Computed values

We ran SevenNet-0 (machine-learned potential) on Li2RbBiI6 (space group #225) and found that its heat of formation is -0.76 eV per atom.